{"formula": "cubic AuCo4Tb", "sg": "No. 216", "xc": "DFT (PBEsol)", "volume [Å³/atom]": 13.5}
{"formula": "Rb2SBr4", "sg": "I4/mmm", "xc": "PBEsol0", "computed band gap [eV]": 3.80}
{"formula": "ScZr2Rh4Zn", "sg": "R-3m", "case": "+3% biaxial strain in the (11-20) plane", "xc": "DFT-LDA", "density of states within about 0.2 eV of the Fermi level [states/eV per atom]": 0.561}
{"formula": "NaCl-type CCr", "case": "under biaxial strain of -3% in the (001) plane, other dimensions fixed", "xc": "DFT (r2SCAN)", "remark": "doubtful; without LO-TO splitting", "highest zone-center phonon frequency [cm-1]": 567}
{"formula": "rhombohedral Ga3HfZn3", "sg": "No. 166", "xc": "DFT (PBEsol)", "remark": "without LO-TO splitting", "highest zone-center phonon frequency [cm-1]": 240}
{"formula": "tetragonal Co2InMg", "sg": "No. 123", "xc": "MACE-MPA-0 (machine-learned potential)", "elastic constant C44 [GPa]": 85.49, "Poisson's ratio (Hill average)": 0.292, "longitudinal speed of sound in a polycrystal [km/s]": 4.841, "transverse speed of sound in a polycrystal [km/s]": 2.623, "elastic Debye temperature [K]": 356.0}
{"formula": "orthorhombic Ni4Pd3", "sg": "No. 44", "case": "ferromagnetic", "xc": "DFT (PBEsol)", "lattice constant a [Å]": 2.637, "lattice constant b [Å]": 3.522, "lattice constant c [Å]": 18.59, "density [g/cm³]": 10.65, "mean distance to the nearest neighbour [Å]": 2.494}
{"formula": "monoclinic BiGa2Pd8", "sg": "No. 12", "xc": "DFT (r2SCAN)", "volume [Å³/atom]": 15.9}
{"formula": "cooperite (PtS)", "xc": "WC", "remark": "without LO-TO splitting", "highest zone-center phonon frequency [cm-1]": 472}
{"formula": "monoclinic F3Rn", "sg": "No. 14", "xc": "r²SCAN+D3(BJ)", "mean electron effective mass [m_e]": 1.42}
{"formula": "cubic NiP2", "sg": "No. 205", "xc": "DFT (r2SCAN)", "Poisson's ratio (Hill average)": 0.190, "longitudinal speed of sound in a polycrystal [km/s]": 8.005, "transverse speed of sound in a polycrystal [km/s]": 4.950, "elastic Debye temperature [K]": 684.5}
{"formula": "cubic LaPd5", "sg": "No. 216", "case": "lattice fixed to that of LaCu5", "xc": "SevenNet-0 (machine-learned potential)", "longitudinal speed of sound in a polycrystal [km/s]": 5.373, "transverse speed of sound in a polycrystal [km/s]": 2.268, "elastic Debye temperature [K]": 305.7}